Computed values

Al6InYO12 (P1)
functional: DFT (LDA)
remark: doubtful: it includes the strain energy of another functional's geometry
energy of mixing from InAl3O6 and YAl3O6 in the Cm structure: -0.111 meV/atom